DFT results

YLuTa2S8 in P2/m, no. 10, 2/2 superlattice by r2SCAN+D3(BJ) -> volume per atom 23 Å3/atom
ordered GaTe0.5S0.5 in P63mc, no. 186 by PET-OMat-S+D3(BJ) (machine-learned potential) -> volume per atom 26 Å3/atom